Calculated properties

1. orthorhombic ZrHf$_{2}$N$_{4}$ (space group Cmcm): r2SCAN meta-GGA single-axis rms displacement u$_{rms}$ (Hf, 0 K) 0.027 Å, single-axis rms displacement u$_{rms}$ (Zr, 0 K) 0.035 Å, single-axis rms displacement u$_{rms}$ (N, 0 K) 0.052 Å
2. Sr2WO5 (space group C2/c), holes: HSE06 + SOC (PF/τ)_max (300 K) 8.2 ×10¹⁰ W/(m K² s), (PF/τ)_max (600 K) 19 ×10¹⁰ W/(m K² s), (PF/τ)_max (900 K) 27 ×10¹⁰ W/(m K² s)